compound	case	method	remark	E_TS − E(gas-phase reactant) [eV]
reaction AlH3(N(CH3)3)* → AlH3* + N(CH3)3* on Rh(111) precovered with 1.3 hfac per nm²	1.57 nm² cell, hfac: hexafluoroacetylacetonate	r²SCAN+rVV10//rev-vdW-DF2	the same calculation in rev-vdW-DF2 missed its lab check on clean surfaces' barriers; only an estimate, as no saddle converged; the slab's lower magnetic state isn't used	-2.27
the reaction Ir(EtCp)(cod)* → Ir(cyclo[C(CHCH3)CHCHCHCH])(cod)* + H* on Ir(211) precovered with 5.5 H per nm²	1.82 nm² cell, cod: 1,5-cyclooctadiene	optB88-vdW//rev-vdW-DF2	the same calculation in rev-vdW-DF2 missed its lab check on clean surfaces' barriers; any barrier to entering the layer is left out	-1.97